{"compound": "β-Si3N4(0001) with 6.0 NH2 and 6.0 NH per nm²", "system": "reaction N-SiH2(NEt2)* + NH3 → N-SiH2(NH2)* + HNEt2 (co-reactant's ligand exchange; following N-H* + SiH2(NEt2)2 → N-SiH2(NEt2)* + HNEt2; the grafted Si is bonded to one NH of the surface), 1.50 nm² cell", "method": "RPBE//r2SCAN+rVV10", "remark": "not checked against measurements", "adsorption energy before reaction (negative if bound) [eV]": 0.14, "reaction energy with both reactants and products at infinite separation [eV]": -0.36, "energy change from separated reactants to products still adsorbed on the surface [eV]": -0.18, "energy required to desorb the gaseous product [eV]": -0.18}
{"compound": "dissociation of adsorbed CH3C(CH3)NC into adsorbed CH3C(CH2)NC and H on the Ni/Si-terminated NiSi(111) surface", "method": "rev-vdW-DF2", "remark": "not checked against measurements; the surface itself rearranges", "energy change of the surface reaction, each species adsorbed on its own [eV]": -0.27}
{"compound": "free-standing (001) slab of polar orthorhombic (Pca21) Hf0.5Zr0.5O2 with 6 cation layers", "system": "polar axis c, Hf and Zr in alternate planes, at -3% biaxial strain, bare, faces named by its polarization as cut", "method": "PBEsol on r2SCAN+rVV10 geometries", "remark": "not checked against measurements", "total energy of the uncleaved crystal at matching strain relative to that of undeformed monoclinic bulk (space group P21/c) [meV per cation]": 141.2}
{"compound": "bare ruthenium(0001)", "system": "reaction Hf(NEtMe)4 → Hf(NEtMe)3* + NEtMe* (Hf(NEtMe)4 = tetrakis(ethylmethylamido)hafnium) at a full inhibitor layer of butylphosphonic acid (bound by BuPO3H2 → PC4H10O3* + ½ H2; 5.7 per nm²), less one molecule per cell,, surface cell area 1.57 nm²", "method": "rev-vdW-DF2//r2SCAN+rVV10", "remark": "not checked against measurements; a surface atom is drawn up, over an unknown barrier; from a constrained structure, not a true saddle; the reference layer relaxed to a lower form", "transition-state level, with the zero of energy at the separated reactants [eV]": 6.32, "barrier height measured from the adsorbed state [eV]": 6.93, "TS energy on the inhibited surface relative to that on the uninhibited surface, each at its best site [eV]": 8.64}
{"compound": "the reaction Rh(CH2CHCH)(CO)2* → Rh(CO)2* + CH2CHCH* on Rh(111) precovered with 9.9 O per nm²", "system": "1.01 nm² cell", "method": "optB88-vdW//rev-vdW-DF2", "remark": "the same calculation in rev-vdW-DF2 missed its lab check on clean surfaces' barriers; the layer rearranges into a higher form than its reference, and a lower one may exist; the search may have missed a lower arrangement of the layer; it binds differently on the clean surface; the clean surface's value is doubtful", "ETS(covered) − ETS(clean), both relative to the gas phase [eV]": 3.16}
{"compound": "elementary step CH3C(CH3)NH* + * → CH3C(CH3)N* + H* on Al3Ta(110) with Al termination", "method": "rev-vdW-DF2", "remark": "not checked against measurements", "energy change of the surface reaction, each species adsorbed on its own [eV]": -0.17}
{"compound": "AlN", "space_group": "P63mc, No. 186", "system": "(0001) I2 intrinsic stacking fault, 10×10²⁰ h⁺/cm³ in the valence band", "method": "HSE06 on r2SCAN geometries", "remark": "not checked against measurements; the cell has little or no gap", "fault energy per unit area [mJ/m²]": 233}
{"compound": "gas-phase dissociation ZnMe(NC4H8) → Zn(NC4H8) + CH3", "system": "ligand: pyrrolidino", "method": "B2GP-PLYP-D3(BJ)//ωB97X-D3(BJ)", "remark": "not checked against measurements", "0 K bond dissociation energy [eV]": 3.15}
{"compound": "amorphous In-Ga-Zn oxide (In:Ga:Zn = 1:4:1)", "system": "O atom (bonded to 2 Ga and 2 Zn; 2.92 Å from the defect) at interstitial H (charge +1; as a hydroxyl; nearest metals Ga at 2.3 Å, Zn at 2.5 Å, Ga at 2.5 Å, Ga at 2.5 Å and Zn at 2.8 Å)", "method": "HSE06 on r2SCAN geometries", "remark": "such values missed their lab check; a learned potential made the glass", "electric quadrupole coupling constant C_Q of the O-17 nucleus [MHz]": -2.99}
{"compound": "AlH[MeC(NMe)2] on the Ir(111) surface", "system": "Me-amd: N,N'-dimethylacetamidinate", "method": "RPBE//rev-vdW-DF2", "remark": "the same calculation in rev-vdW-DF2 missed its lab check; a bond is so stretched that an adsorbate may be little more than its pieces", "energy of formation from Al(s), CH4(g), NH3(g) and H2(g) [eV]": 2.24}
{"compound": "gaseous CF3S", "method": "ωB97M-V//ωB97X-D3(BJ)", "remark": "not checked against measurements", "ionization energy (adiabatic, cation rearranged) [eV]": 9.29}
{"compound": "the reaction CH3N(CH3)CHCHN(CH3)CH3* → CH3N(CH2)CHCHN(CH3)CH3* + H* on Ni-terminated δ-Ni2Si(100) (axes b < a < c)", "method": "rev-vdW-DF2", "remark": "this method missed its lab check", "ETS − EIS, with the adsorbed reactant as initial state [eV]": 0.76, "apparent activation energy relative to the gas-phase reactant [eV]": -1.64}
{"compound": "amorphous In-Zn mixed oxide with a molar In-to-Zn ratio of 1:5", "system": "O vacancy holding one H (charge 0; as H on metal; the missing O was bonded to 1 In and 2 Zn; nearest metals In at 1.7 Å, Zn at 2.2 Å, Zn at 2.5 Å, Zn at 2.6 Å and Zn at 3.1 Å)", "method": "HSE06 on r2SCAN geometries", "remark": "not checked against measurements; a learned potential made the glass; this form is never the stable one in HSE06", "standard deviation of the full EPR spectrum due to In, Ga and H hyperfine splittings [mT]": 477.6, "rms width of the whole ESR spectrum from In, Ga and H hyperfine coupling with the dominant nucleus omitted [mT]": 2.1, "participation ratio P of the spin distribution (~150-atom cell, whole cell = 1)": 0.035}
{"compound": "Ge–O bond cleavage in Ge(OH)3-OSiH3 (a cluster model of SiGe oxide) by H3PO4 in aqueous solution", "system": "microsolvated by 3 extra waters, 1 mol/L etchant, associative route", "method": "ωB97M-V/C-PCM//B3LYP-D4", "remark": "this method missed its lab check", "G_rel of the reactant complex (RC) at 25 °C, with the infinitely separated reactants set to zero [kJ mol⁻¹]": 15.2, "ΔG‡(TS1) vs. separated reactants (Ge–O formation, 25 °C) [kJ mol⁻¹]": 18.5, "ΔG of the first intermediate (adduct) vs. separated reactants at 25 °C [kJ mol⁻¹]": 2.2, "G(TS2) − G(separated reactants) for H transfer at 25 °C [kJ mol⁻¹]": 39.1, "ΔG of the second intermediate vs. separated reactants (adduct, 25 °C) [kJ mol⁻¹]": 30.1, "ΔG of the product complex vs. separated reactants (25 °C) [kJ mol⁻¹]": 20.7}
{"compound": "reactant complex of the gas-phase abstraction Ir(EtCp)(cod) + OH → Ir(cyclo[CH2CH2CHCHCH2CHCHCH])(EtCp) + H2O", "system": "doublet; cod: 1,5-cyclooctadiene", "method": "r2SCAN-D4//ωB97X-D3(BJ)", "remark": "not checked against measurements", "298 K enthalpy referenced to the isolated reactants [kJ mol⁻¹]": -88.0}
{"compound": "aluminum substituted for ruthenium in a stack of amorphous SiO2 sandwiched between Ru(0001) electrodes with 1.1 extra oxygen atoms per square nanometer", "system": "electrode surface layer at interface 1, local coordination 1×O + 9×Ru, areal concentration 10.5×10¹³ cm⁻²", "method": "HSE06", "remark": "one site in one model; run without spin; a hybrid's energy for a metal is a doubtful reference; not checked against measurements", "E_form at the electrode's EF, chemical potentials from fcc Al and hcp Ru [eV]": -1.95}